HSE06 gives CuAu-I Al0.5Ga0.5As (remark: doubtful: it includes the strain energy of another functional's geometry) a formation energy referenced to the F-43m phases of GaAs and AlAs of 2.659 meV atom⁻¹.